Computed values

| Crystal | Symmetry | Case | Functional | Remark | Result |
|---|---|---|---|---|---|
| ZrWN2 | P-6m2, no. 187 | uniaxially strained by +3% along [0001] | GGA-PBE | - | cell length a 2.952 angstrom; unit-cell edge length c 5.956 angstrom; calculated density 11.20 g cm⁻³; mean nearest-neighbour (NN) spacing 2.206 angstrom; minimum first-shell distance around W 2.145 angstrom; first-shell W bond distance (max.) 2.145 angstrom |
| MoSSe | - | nanosheet, in-plane εxx = εyy = +4.8% | GFN1-xTB (tight binding) | - | energy difference ΔE with respect to the unstrained lattice 43.04 meV per atom; average in-plane stress (tensile positive) 4.161 N/m |
| Au3Ag5 | Pm, no. 6 | uniaxially strained by -2% along [100] | SevenNet-l3i5 (machine-learned potential) | - | V/N 18.0 Å³ per atom |
| HfNb2N3 | P4/mmm | at 1.5 GPa | r²SCAN | - | relative change in volume ΔV/V0 -0.488 % |
| HfSnS4 | I41/a | - | GGA-PBE | doubtful: the gap is so narrow that the bands may be inverted | effective mass of electrons 0.20 m0 |
| TiWCN | R3m, no. 160 | P = 6 GPa | r²SCAN | - | relative change in volume ΔV/V0 -1.813 % |
| LaNaO2 | R-3m, no. 166 | - | PET-OMAD-S (machine-learned potential) | - | V/N 19.8 Å³ per atom |
| pre-perovskite PbTiO3 | I4/m, no. 87 | +2.25% equibiaxial strain in (001), other strain components zero | PET-MAD-S 1.6 (machine-learned potential) | - | energy difference ΔE with respect to the unstrained lattice 5.052 meV per atom; mean in-plane stress (negative in compression) 2.266 GPa |
| Na2Sn2O3 | R-3m | - | SevenNet-0 (machine-learned potential) | - | frequency of the lowest Γ-point optical mode (negative values denote imaginary frequencies) -154.3 1/cm |
| BaZrPI | R3m, no. 160 | -1.6% equibiaxial strain in (10-10) | GGA-PBEsol | - | calculated Eg 0.00 eV |
| ordered AlP0.5Sb0.5 | R3m, no. 160 | - | LDA | without LO-TO splitting | top zone-centre optical mode 420 1/cm |
| L21 VFe2Al | - | - | PET-OMat-S (machine-learned potential) | without LO-TO splitting | top zone-centre optical mode 377 1/cm |